GaAl3GeO8 (space group Cm, no. 8) was studied in HSE06 (remark: doubtful: it includes the strain energy of another functional's geometry), where its mixing enthalpy with respect to C2/m Ga4GeO8 and C2/m Al4GeO8 equals 9.374 meV per atom.